Calculated properties

DFT-r2SCAN predicts that Na2U2ZrS6 (C2/m) has a modulus of the zirconium nuclear quadrupole coupling e²Qq/h of 10.6 MHz and a highest Zr NQR frequency of 3.18 MHz.